First-principles data

[PBEsol] interstitial Cu at the Σ5 (001) twist grain boundary in diamond-cubic Si, charge state +1, one solute atom per 1.48 nm² (remark: not checked against measurements; no finite-size charge correction): ΔE_seg for the lowest-energy segregation site, bulk Si interstitial reference (negative = attractive) = -0.61 eV